SevenNet-l3i5 (machine-learned potential) run on Cs2InH5 (space group P4/mmm) finished: elastic constant C44 = 12.35 GPa, Poisson's ratio from the Hill-averaged bulk and shear moduli = 0.236, speed of sound (longitudinal, polycrystalline) = 2.841 km s⁻¹, polycrystalline transverse sound velocity = 1.669 km s⁻¹, ΘD (elastic) = 194.3 K
MACE-MPA-0 (machine-learned potential) run on Co2MoNi (space group I4/mmm, No. 139) finished: elastic constant C44 = 151.8 GPa, Poisson's ratio from the Hill-averaged bulk and shear moduli = 0.276, speed of sound (longitudinal, polycrystalline) = 6.796 km s⁻¹, polycrystalline transverse sound velocity = 3.782 km s⁻¹, ΘD (elastic) = 553.5 K